Simulation summary

When TeAsI [P3m1] is calculated with TASK, the orientationally averaged effective hole mass (harmonic average) is 0.562 m0.
When AlCdGaSe3Te [P1] is calculated with PBEsol, the orientationally averaged effective hole mass (harmonic average) is 0.317 m0.